Simulation summary

r²SCAN+rVV10 predicts that In(101) on an YGa<sub>2</sub>(0001) substrate, fit 3 has a work of separation (WoS) of 2.22 J/m2, a shortest interatomic distance across the interface of 3.06 angstrom and a junction contact potential of 0.246 eV. r²SCAN+rVV10 gives Ba<sub>2</sub>ZnAs<sub>2</sub>(010) on a SnO<sub>2</sub>(110) substrate a work of separation (WoS) of 1.37 J/m2, a shortest interatomic distance across the interface of 2.80 angstrom and an interfacial dipole shift of -2.81 eV. r²SCAN+rVV10 with HSE06 band edges predicts that KO(110)/GaAs(110) has a valence band offset (KO relative to GaAs) of -0.430 eV and a conduction band offset (KO relative to GaAs) of 2.50 eV. DFT-r2SCAN gives a Tl/CdS(10-10) Schottky contact an interface energy of 0.229 J/m2. r²SCAN+rVV10 gives a film of TiAl(101) on TiO2-terminated SrTiO<sub>3</sub>(001) (cubic perovskite type) (remark: this method failed a lab check: a work of adhesion's change between two substrates) an interfacial cleavage energy of 2.05 J/m2, an effective work of adhesion min(W<sub>sep</sub>, 2γ_metal) of 2.05 J/m2 and an angle of contact of 90.0 deg. r²SCAN+rVV10 gives monoclinic In<sub>5</sub>P<sub>3</sub>S<sub>3</sub> (space group Cm, monoclinic) a compression modulus of 44 GPa. DFT-r2SCAN predicts that a Co<sub>2</sub>Si/SiGe(110) Schottky contact has an interface energy of 1.21 J/m2. r²SCAN+rVV10 gives CsPbCl<sub>3</sub>(110) on a CuInS<sub>2</sub>(110) substrate a work of separation (WoS) of 0.490 J/m2, a shortest interatomic distance across the interface of 2.54 angstrom and an interfacial dipole shift of -0.748 eV. r²SCAN+rVV10 predicts that InOCl on HfNCl has an areal binding energy of 10.3 meV Å⁻², an interlayer distance of 3.26 angstrom and a dipole-induced potential step at the interface of 0.0187 eV. r²SCAN+rVV10 gives Sb<sub>2</sub>Te(0001) on a Cu(111) substrate, fit 2 a work of separation (WoS) of 1.35 J/m2, a shortest interatomic distance across the interface of 2.47 angstrom and a junction contact potential of -0.445 eV. r²SCAN+rVV10 predicts that SrSnO<sub>3</sub>(010) on a perovskite CaSnO<sub>3</sub>(010) substrate has a work of separation (WoS) of 3.08 J/m2, a shortest interatomic distance across the interface of 2.06 angstrom and an interfacial dipole shift of 1.26 eV. derived from HSE06 and from an estimate of the branch point (r²SCAN+rVV10) gives rhombohedral Mg<sub>2</sub>TeSe (space group R3m, rhombohedral) a shifted charge neutrality level (CNL) relative to the CBM of -1.066 eV.